Calculated properties

Q: What does r²SCAN give for RaSi₂S₅ (I4̄2d, no. 122)?
A: The formation energy per atom is -1.3 eV atom⁻¹.